Simulation summary

Tl2CrUSe4 (P2/m) by r²SCAN+rVV10 -> formation energy per atom -0.91 eV/atom
Fe6Ge2P (P-62m) by r2SCAN -> ε2^inter(0.5 eV) 39, ε2^inter(0.75 eV) 33, ε2^inter(1 eV) 42, ε2^inter(1.25 eV) 38, ε2^inter(1.5 eV) 33, ε2^inter(2 eV) 26
HgYbF4 (P4/mmm) by r2SCAN -> number of 5d electrons per ytterbium atom in filled states 0.9, normalized first moment of the occupied Yb 5d projected density of states about EF -6.26 eV, number of 4f electrons per ytterbium atom in filled states 13.3, normalized first moment of the occupied Yb 4f projected density of states about EF -1.59 eV, number of 5d electrons per mercury atom in filled states 10, normalized first moment of the occupied Hg 5d projected density of states about EF -6.46 eV
Ga2Au4Mg2Ba3 (P-3m1) by r2SCAN -> unscreened plasma energy of the conduction electrons 3.60 eV, minimum Drude plasma frequency over polarization directions 3.10 eV, lowest plasmon excitation energy 8.05 eV, LSPR quality factor −ε′/ε″ (λ = 633 nm) 0.51, total solar absorptance of an opaque surface 35 %, T_lum (film thickness 10 nm) 31 %
C6H9N5Pd (P-1) by r²SCAN+rVV10 -> energy above the convex hull 143 meV per atom, cohesive energy 4.64 eV/atom, mass density 2.14 g/cc
SnCrF4 (I41md) by r²SCAN+U -> number of 3d electrons per chromium atom in filled states 4.3, centre of gravity of the occupied Cr 3d states with respect to the top of the valence band -1.63 eV, number of 5s electrons per tin atom in filled states 1.8, centre of gravity of the occupied Sn 5s states with respect to the top of the valence band -5.05 eV, number of 5p electrons per tin atom in filled states 0.7, centre of gravity of the occupied Sn 5p states with respect to the top of the valence band -6.38 eV
PuCoRbCl6 (C2) by r²SCAN+U+rVV10 -> calculated Eg 1.11 eV
NbTaCu3O8 (P1) by r2SCAN -> C44 52.0 GPa, C55 74.9 GPa, C66 67.7 GPa, C14 3.6 GPa, C15 -53.1 GPa, C16 29.7 GPa
PdIn4 (I4/mmm) by r2SCAN -> small-sphere absorption in water over the 400–700 nm range 11 μm²/μm³, small-sphere absorption in water over the 700–1350 nm range 3.0 μm²/μm³
Sc3In (Pm-3m) by r2SCAN -> number of 3d electrons per scandium atom in filled states 1.8, normalized first moment of the occupied Sc 3d projected density of states about EF -1.05 eV, number of 5s electrons per indium atom in filled states 1.3, normalized first moment of the occupied In 5s projected density of states about EF -5.89 eV, number of 5p electrons per indium atom in filled states 2.9, normalized first moment of the occupied In 5p projected density of states about EF -1.91 eV
SnSc6Te5 (C2/m) by r²SCAN+rVV10 -> avg. Bader vol. (Sc) 12.6 Å^3, avg. Bader vol. (Sn) 37.8 Å^3, avg. Bader vol. (Te) 38.0 Å^3
Sc3BS6 (Cmc21) by r2SCAN -> avg. Bader vol. (Sc) 10.4 Å^3, avg. Bader vol. (B) 4.0 Å^3, avg. Bader vol. (S) 25.2 Å^3